{"compound": "pyridine adsorbed on fluorinated monoclinic HfO2(-111), with 18.3 F per nm²", "system": "not dissociated, surface concentration 0.76E14 cm-2", "method": "RPBE-D3//r2SCAN+rVV10", "remark": "not checked against measurements; the surface is metastable, as it has a lower form; a bond of the surface opens", "E_ads (negative for stable adsorption) [eV]": -1.06}